With HSE06, we obtain for VIr5 [No. 123] a lowest optical phonon at the zone centre (negative if imaginary) of 70.43 cm⁻¹.
Calculations on Pt5IrSi3 [No. 38] with PBEsol yield a lowest optical phonon at the zone centre (negative if imaginary) of 47.47 cm⁻¹.
With rVV10, we obtain for Sn2GeSSe5 [No. 156] (strained +3.6% in shear between [11-20] and [1-100]) a lowest optical phonon at the zone centre (negative if imaginary) of 17.32 cm⁻¹.
Calculations on KZn2BO3Cl2 [No. 155] ((0001) plane strained biaxially by +1.5%, remaining dimensions unchanged) with PBEsol yield a lowest optical phonon at the zone centre (negative if imaginary) of 47.00 cm⁻¹.
With PET-MAD-S 1.6 (machine-learned potential), we obtain for Y3Sc3AuSi2 [No. 189] a lowest optical phonon at the zone centre (negative if imaginary) of 75.54 cm⁻¹.
With rVV10, we obtain for HfZrS4 [No. 15] a lowest optical phonon at the zone centre (negative if imaginary) of 53.24 cm⁻¹.
Calculations on Mg3SSe2 [Immm] (at 10 GPa) with r2SCAN yield a lowest optical phonon at the zone centre (negative if imaginary) of 130.7 cm⁻¹, a mean lattice thermal conductivity at 300 K of 16.52 W/(m K) and a mean lattice thermal conductivity at 300 K with a single isotope of each element of 17.21 W/(m K).
Calculations on CaAl2O4 [No. 11] with HSE06 yield a lowest optical phonon at the zone centre (negative if imaginary) of 153.2 cm⁻¹.